First-principles data

r²SCAN predicts that F trapped at a vacancy of Si in CoSi2 (Fm-3m) (remark: not checked against measurements) has a log10 of the vacancy-to-host-atom ratio at which half of the fluorine is trapped at 100 °C of -15.0, a log10 of the vacancy-to-host-atom ratio at which half of the fluorine is trapped at 400 °C of -8.1 and a log10 of the vacancy-to-host-atom ratio at which half of the fluorine is trapped at 800 °C of -4.9.
PBEsol on rescaled r2SCAN geometries predicts that one F atom captured by the Ti monovacancy in tetragonal Ti2CN (I41/amd, no. 141) (remark: not checked against measurements; the lowest interstitial has a host atom off its site, which may take a high barrier to reach; in the undisturbed crystal it would dissolve less, bind to vacancies much more strongly and perhaps move faster) has a log10 of the vacancy-to-host-atom ratio at which half of the fluorine is trapped at 100 °C of -56.5, a log10 of the vacancy-to-host-atom ratio at which half of the fluorine is trapped at 400 °C of -31.4 and a log10 of the vacancy-to-host-atom ratio at which half of the fluorine is trapped at 800 °C of -19.8.
PBEsol on rescaled r2SCAN geometries gives one F atom captured by the B monovacancy in hexagonal ZrB2 (zirconium diboride) (P6/mmm, no. 191) (remark: not checked against measurements) a log10 of the vacancy-to-host-atom ratio at which half of the fluorine is trapped at 100 °C of -46.3, a log10 of the vacancy-to-host-atom ratio at which half of the fluorine is trapped at 400 °C of -25.9 and a log10 of the vacancy-to-host-atom ratio at which half of the fluorine is trapped at 800 °C of -16.5.
PBEsol on rescaled r2SCAN geometries predicts that one F atom captured by the Al monovacancy in trigonal Al3Ni2 (P-3m1, no. 164) (most stable of the nonequivalent Al vacancy sites) (remark: not checked against measurements; includes the vacancy's move to another kind of site) has a log10 of the vacancy-to-host-atom ratio at which half of the fluorine is trapped at 100 °C of -12.1, a log10 of the vacancy-to-host-atom ratio at which half of the fluorine is trapped at 400 °C of -7.1 and a log10 of the vacancy-to-host-atom ratio at which half of the fluorine is trapped at 800 °C of -4.7.